First-principles data

[r²SCAN] Li6CuB4O10 (space group P-1, No. 2): N_v at 300 K = 6e+20 per cm³, energy offset ΔE to the next same-spin valence band = 0.80 eV, energy separation between the spin-up and spin-down valence-band maxima = 0.36 eV
[r2SCAN+U] magnesium cobalt iron oxide MgCoFe4O8 (space group R3m, No. 160): N_v at 300 K = 1.3e+20 per cm³, energy offset ΔE to the next same-spin valence band = 0.43 eV, energy separation between the spin-up and spin-down valence-band maxima = 0.78 eV
[r2SCAN+rVV10] C30H24Cl2CuN4O2 (space group P-1, No. 2): N_v at 300 K = 2e+20 per cm³, energy offset ΔE to the next same-spin valence band = 0.54 eV, energy separation between the spin-up and spin-down valence-band maxima = 0.61 eV
[r²SCAN] zinc vanadium sulfide ZnV4S8 (space group F-43m, No. 216): N_v at 300 K = 1e+21 per cm³, energy offset ΔE to the next same-spin valence band = 0.00 eV, energy separation between the spin-up and spin-down valence-band maxima = 0.05 eV
[r²SCAN] Gd3CmZr4O14 (space group R-3m): N_v at 300 K = 8.1e+20 per cm³, energy offset ΔE to the next same-spin valence band = 0.38 eV, energy separation between the spin-up and spin-down valence-band maxima = 0.71 eV
[r2SCAN+rVV10] copper plutonium chloride CuPuCl4 (space group C2/c, No. 15): N_v at 300 K = 1.2e+21 per cm³, energy offset ΔE to the next same-spin valence band = 0.00 eV, energy separation between the spin-up and spin-down valence-band maxima = 0.44 eV
[r2SCAN+U] lithium iron chromium oxide LiFe4CrO8 (space group C2/m, No. 12): N_v at 300 K = 1.9e+20 per cm³, energy offset ΔE to the next same-spin valence band = 0.10 eV, energy separation between the spin-up and spin-down valence-band maxima = 0.61 eV
[r2SCAN+U] K3Cr(CO3)(PO4) (space group P21/m, No. 11): N_v at 300 K = 6.6e+20 per cm³, energy offset ΔE to the next same-spin valence band = 0.00 eV, energy separation between the spin-up and spin-down valence-band maxima = 2.54 eV